Simulation summary

monoclinic C₂₀H₁₈ in C2, No. 5 by r2SCAN+rVV10 → mean electron mass 4.20 electron masses
orthorhombic Y₅Co₂Al₂ in Pbam, No. 55 by r2SCAN → energy of formation -0.28 eV per atom
monoclinic Ti₄IrZn in C2/m, No. 12 by r2SCAN → states at Fermi level with spin-orbit coupling 0.70 per eV per atom, cohesive energy with spin-orbit coupling 4.87 eV/atom
orthorhombic La₃NiZn₃ in Imm2, No. 44 by r2SCAN → density 6.52 g/cm³
cubic HfMn₃Rh₄ in Im3̄m, No. 229 by r2SCAN → interband ε2 (3 eV) 16, interband ε2 (5 eV) 12
NbMnPt2 in P4/mmm by r2SCAN → net moment 0.48 μB per atom
orthorhombic SrCaAgGa in Amm2, No. 38 by r2SCAN → absorption of a small sphere in water (400 to 700 nm) 37 μm²/μm³, absorption of a small sphere in water (700 to 1350 nm) 6.8 μm²/μm³
monoclinic K₂HgTeSe in P2₁/m, No. 11 by r2SCAN → r2SCAN gap without the coupling 1.07 eV